formula & symmetry & theory & G-modulus [GPa] & elastic modulus (E) [GPa] \\
\hline
HoMo$_{15}$C$_{8}$ & #1 & DFT (r2SCAN) & 142 & 365 \\